interstitial H near the interfaces of HfO2 on an interfacial SiO2 layer on Si(110) (1.2 Å into the Si from interface 1, the upper (110) face of Si against SiO2, bonded to 1 O at charge +1, bonded to 1 Si at charge -1) was studied in TASK (remark: one site in one model; its depth differs with its charge; the same calculation in HSE06 missed its lab check), where its (+1/-1) charge transition level above the Si VBM equals 0.53 eV.